Calculated properties

Crystal  Case  Method  Remark  Result
aqueous reaction HF + H8F2O5Si5 (SMILES F[Si]1(F)O[SiH2]O[SiH2]O[SiH2]O[SiH2]O1) → SiF3(OSiH2OSiH2OSiH2OSiH2OH)  undissociated molecules at 1 mol/L in pure water, no explicit solvent  PBE0-D3(BJ)/SMD//B3LYP-D4  checked against only a few measurements; the continuum hydrates HF too weakly  Gibbs energy of reaction at 25 °C 7.9 kJ/mol
aqueous reaction with reactants HCl and SiF2(OSiH3)2 and products SiF2Cl(OSiH3) and SiH3(OH)  undissociated molecules at 1 mol/L in pure water, no explicit solvent  DLPNO-CCSD(T)/CBS//B3LYP-D4 plus ωB97M-V/SMD solvation  checked against only a few measurements  Gibbs energy of reaction at 25 °C 32.6 kJ/mol
formation of SiCl(NH2)3 and SiH3(NHSiH3) from HCl and Si(NH2)3(N(SiH3)2) in an aqueous medium  undissociated molecules at 1 mol/L in pure water, no explicit solvent  PBE0-D3(BJ)/SMD//B3LYP-D4  checked against only a few measurements  Gibbs energy of reaction at 25 °C -46.8 kJ/mol
aqueous reaction HF + [B(OH)3(OSiH3)]⁻ → [BF(OH)3]⁻ + SiH3(OH)  undissociated molecules at 1 mol/L in pure water, no explicit solvent  PBE0-D3(BJ)/SMD//B3LYP-D4  ωB97M-V favors borates' fluorination far too much, to judge by measurements; the continuum hydrates HF too weakly; continuum solvation is poor at so high a charge  Gibbs energy of reaction at 25 °C -49.7 kJ/mol
aqueous reaction with reactants Cl2 and SiH2(SiH3)2 and products HCl and SiHCl(SiH3)2  undissociated molecules at 1 mol/L in pure water, no explicit solvent  ωB97M-V/C-PCM//B3LYP-D4  checked against only a few measurements  Gibbs energy of reaction at 25 °C -268.1 kJ/mol
aqueous reaction with reactants H2O2 and Si(OH)2(GeH3)2 and products Si(OH)2(OOH)(GeH3) and GeH4  undissociated molecules at 1 mol/L in pure water, no explicit solvent  r²SCAN-D4/SMD//B3LYP-D4  checked against only a few measurements  Gibbs energy of reaction at 25 °C -87.8 kJ/mol
the aqueous reaction Si(NH2)3(N(SiH3)2) + H2O2 → Si(NH2)3(OOH) + SiH3(NHSiH3)  undissociated molecules at 1 mol/L in pure water, no explicit solvent  r²SCAN-D4/SMD//B3LYP-D4  checked against only a few measurements  Gibbs energy of reaction at 25 °C -32.1 kJ/mol
aqueous reaction H2O + H4O4Si2 (SMILES O[Si]1(O)O[SiH2]O1) → Si(OH)3(OSiH2OH)  undissociated molecules at 1 mol/L in pure water, no explicit solvent  DLPNO-CCSD(T)/CBS//B3LYP-D4 plus ωB97M-V/SMD solvation  checked against only a few measurements  Gibbs energy of reaction at 25 °C -84.0 kJ/mol
the aqueous reaction CH3C(O)OOH + SiH2(OH)(SiH2F) → CH3COOH + SiH2(OH)(OSiH2F)  undissociated molecules at 1 mol/L in pure water, no explicit solvent  PBE0-D3(BJ)/SMD//B3LYP-D4  checked against only a few measurements  Gibbs energy of reaction at 25 °C -545.5 kJ/mol
aqueous reaction H2O + H16OSi10 (SMILES O[Si]12[SiH2][SiH]3[SiH2][SiH]([SiH2][SiH]([SiH2]3)[SiH2]1)[SiH2]2) → H18O2Si10 (SMILES O[Si]1(O)[SiH2][SiH]2[SiH2][SiH]([SiH3])[SiH2][SiH]([SiH2]2)[SiH2]1)  undissociated molecules at 1 mol/L in pure water, no explicit solvent  ωB97M-V/C-PCM//B3LYP-D4  checked against only a few measurements  Gibbs energy of reaction at 25 °C -61.9 kJ/mol
the aqueous reaction SiF2(OH)(CH3) + HF → CH4 + SiF3(OH)  undissociated molecules at 1 mol/L in pure water, no explicit solvent  PBE0-D3(BJ)/SMD//B3LYP-D4  checked against only a few measurements; the continuum hydrates HF too weakly  Gibbs energy of reaction at 25 °C -101.8 kJ/mol
reaction Si(OH)2(NH2)(N(SiH3)2) + H2O → Si(OH)3(NH2) + SiH3(NHSiH3) in aqueous solution  undissociated molecules at 1 mol/L in pure water, no explicit solvent  r²SCAN-D4/SMD//B3LYP-D4  checked against only a few measurements  Gibbs energy of reaction at 25 °C -43.7 kJ/mol
aqueous reaction H14F2Si10 (SMILES F[Si]1(F)[SiH]2[SiH2][SiH]3[SiH2][SiH]([SiH2]2)[SiH2][SiH]1[SiH2]3) + H2O → H16F2OSi10 (SMILES O[Si](F)(F)[SiH]1[SiH2][SiH]2[SiH2][SiH2][SiH2][SiH]([SiH2]2)[SiH2]1)  undissociated molecules at 1 mol/L in pure water, no explicit solvent  ωB97M-V/SMD//B3LYP-D4  checked against only a few measurements  Gibbs energy of reaction at 25 °C -83.0 kJ/mol; electronic energy of reaction -106.7 kJ/mol
reaction H3PO4 + SiF(OH)2(OSiH3) → SiF(OH)2(OP(O)(OH)2) + SiH3(OH) in aqueous solution  undissociated molecules at 1 mol/L in pure water, no explicit solvent  DLPNO-CCSD(T)/CBS//B3LYP-D4 plus ωB97M-V/SMD solvation  checked against only a few measurements  Gibbs energy of reaction at 25 °C 17.7 kJ/mol
the aqueous reaction B(NH2)2(NHB(OH)(NH2)) + H2O → B(NH2)3 + B(OH)2(NH2)  undissociated molecules at 1 mol/L in pure water, no explicit solvent  ωB97M-V/SMD//B3LYP-D4  checked against only a few measurements  Gibbs energy of reaction at 25 °C -40.1 kJ/mol; electronic energy of reaction -17.8 kJ/mol
the aqueous reaction H2O + SiH(OH)(SiH3)2 → Si(OH)2(SiH3)2 + H2  undissociated molecules at 1 mol/L in pure water, no explicit solvent  r²SCAN-D4/SMD//B3LYP-D4  checked against only a few measurements  Gibbs energy of reaction at 25 °C -76.7 kJ/mol